Simulation summary

Ca2RhPdZn (space group Imm2) by DFT-r2SCAN -> shortest Rh–Zn bond length 2.51 Å, shortest Pd–Zn bond length 2.60 Å, shortest Ca–Rh bond length 2.99 Å